According to DFT (r2SCAN), interstitial C in the Σ11 (113)[11̄0] symmetric tilt GB of CaF2-structured NiSi₂ (energetically preferred site, 0.72 nm² of boundary area per solute atom) has a shortest C-Si distance from the solute of 1.84 Å, a shortest C-Ni distance from the solute of 2.02 Å, a Bader charge of the C solute of -2.35 e and a Voronoi volume of the C solute of 11.1 Å³. According to DFT (r2SCAN), interstitial C solute at the symmetric tilt grain boundary of C11b WSi₂ with boundary plane (114) and tilt axis [11̄0] (energetically preferred site, 0.82 nm² of boundary area per solute atom) has a shortest C-Si distance from the solute of 1.86 Å, a shortest C-W distance from the solute of 2.21 Å, a Bader charge of the C solute of -2.44 e and a Voronoi volume of the C solute of 9.6 Å³. According to DFT (r2SCAN), substitutional C on Si sites at the Σ11 (113)[11̄0] symmetric tilt grain boundary of fluorite-type CoSi₂ (energetically preferred site, 0.94 nm² of boundary area per solute atom) has a shortest C-Si distance from the solute of 1.88 Å, a shortest C-Co distance from the solute of 2.13 Å, a Bader charge of the C solute of -2.03 e and a Voronoi volume of the C solute of 10.4 Å³.